{"formula": "non-crystalline In–Ga–Zn oxide with [In]:[Ga]:[Zn] = 1:1:2", "case": "O atom (bonded to 1 In, 2 Ga and 1 Zn at 1.85 to 2.31 Å), defect-free, quenched sample 3", "xc": "LAK on r²SCAN geometries", "remark": "such values missed their lab check; a learned potential made the glass", "¹⁷O quadrupolar coupling constant C_Q [MHz]": 3.13}